Computed values

Crystal & Symmetry & System & measured & Method & Enthalpy of formation [eV per atom] \\
\hline
PdNiBa$_{2}$O$_{5}$ & P4/nmm, #129 & - & - & r²SCAN+U & -1.75 \\
MoSnO$_{3}$ & P2$_{1}$/c, #14 & - & - & r²SCAN+rVV10 & -1.83 \\
triclinic HfSbPS₆ & P1̄, No. 2 & - & - & r²SCAN+rVV10 & -0.77 \\
Ru$_{3}$Mo & P$\bar{6}$m2, #187 & - & - & r2SCAN & 0.06 \\
In$_{3}$Ti$_{4}$B$_{2}$ & Cmmm, #65 & - & - & r2SCAN & -0.48 \\
Sc$_{2}$CuTe$_{2}$F$_{4}$ & C2/m, #12 & - & - & r²SCAN+rVV10 & -2.78 \\
tungsten digermanide & I4/mmm, #139 & nonmagnetic calculation & - & r2SCAN & 0.13 \\
diiron silicide & P$\bar{3}$m1, #164 & - & Fe2Si (phase not stated): formation enthalpy = -77.9 kJ/mol & r2SCAN & -0.21 \\
Fe$_{8}$Ti$_{7}$Sc & Pm$\bar{3}$m, #221 & - & - & r2SCAN & -0.18 \\
AgCuSF6 & P1 & - & - & r²SCAN+rVV10 & -1.56 \\
CrCu$_{2}$O$_{5}$ & I4$_{1}$/a, #88 & - & - & HSE06 & -0.98 \\
Cu2NiO3 & P-1 & - & - & r²SCAN+U & -0.92 \\
PbNiO3 & Fd-3m & - & - & r2SCAN & -0.85 \\
Zn$_{4}$SiN$_{4}$ & P31m, #157 & - & - & r2SCAN & -0.41 \\
SnPdNi$_{2}$O$_{5}$ & P1, #1 & - & - & r²SCAN+U+rVV10 & -1.15 \\
Bi$_{2}$Sn$_{5}$Ag$_{3}$ & Cmmm, #65 & - & - & r²SCAN+rVV10 & 0.07 \\
BaLaMnFeO6 & R3 & - & - & r²SCAN+U & -2.66 \\
GaTi3O6 & P1 & - & - & r²SCAN+U & -2.91 \\
CaAgTe2 & P1 & - & - & r2SCAN & -0.98 \\
In$_{3}$ScSe$_{6}$ & C2/m, #12 & - & - & r²SCAN+rVV10 & -0.96 \\
CsVSe2 & I-42d & - & - & r²SCAN+rVV10 & -1.12 \\
Ga$_{3}$Ni$_{6}$GeAs$_{2}$ & Pmn2$_{1}$, #31 & - & - & r2SCAN & -0.32 \\
ZrAg4As3 & Cmcm & - & - & r²SCAN+rVV10 & -0.25 \\
AlSmSF$_{4}$ & P6$_{3}$/mmc, #194 & - & - & r²SCAN+rVV10 & -3.44 \\